Simulation summary

| Formula | Symmetry | Theory | Clean-limit coherence length (r2SCAN) [nm] | λL (clean limit, r2SCAN) [nm] | λep⟨(ħω)²⟩ with the r²SCAN functional [meV²] | ωln [meV] |
|---|---|---|---|---|---|---|
| Zr4C2O | C2/m, No. 12 | r2SCAN meta-GGA | 2268 | 72 | 480 | 28.4 |